Simulation summary

## Ag2PdO2 (Immm), (010)-plane biaxial strain: -1%
LDA results
strain energy per atom: 1.693 meV/atom
half-trace of the in-plane stress tensor (compression negative): -2.225 GPa

## Ba2RhPdSn4 (Amm2), (100)-plane biaxial strain: +3%
r²SCAN results
strain energy per atom: 10.13 meV/atom
half-trace of the in-plane stress tensor (compression negative): 1.997 GPa